First-principles data

monoclinic CuITe2 (P21/c, monoclinic)
functional: r2SCAN+D4
magnetization M: 0.00 Bohr magnetons per atom

tetragonal AgCsSn (P4/nmm, tetragonal)
functional: r2SCAN+rVV10
magnetization M: 0.00 Bohr magnetons per atom

Hg3V2O8 (P4332)
functional: r2SCAN+U
magnetization M: 0.00 Bohr magnetons per atom

LaRu2P2 (P21/m)
functional: r²SCAN
magnetization M: 0.00 Bohr magnetons per atom

rhombohedral F48GeHfMg7Sn7 (R3, rhombohedral)
functional: r²SCAN
magnetization M: 0.00 Bohr magnetons per atom

hexagonal CrNbSi (P-62m, hexagonal)
functional: r²SCAN
magnetization M: 0.73 Bohr magnetons per atom

LaInTiO5 (Pnma)
functional: r²SCAN
magnetization M: 0.00 Bohr magnetons per atom

trigonal H6Si2C2O3 (P321, trigonal)
functional: HSE06+D3
magnetization M: 0.00 Bohr magnetons per atom

tetragonal Al47LaSi16 (I4/mmm, tetragonal)
functional: r²SCAN
magnetization M: 0.00 Bohr magnetons per atom

orthorhombic AgBi12Ga11O48 (Cmmm, orthorhombic)
functional: HSE06
remark: the magnetic order is undecided
magnetization M: 0.03 Bohr magnetons per atom

K4Si5O12 (I-4)
functional: r²SCAN
magnetization M: 0.00 Bohr magnetons per atom

orthorhombic F24K4Sb2TcW (Pmmm, orthorhombic)
functional: r²SCAN
remark: the magnetic order is undecided
magnetization M: 0.09 Bohr magnetons per atom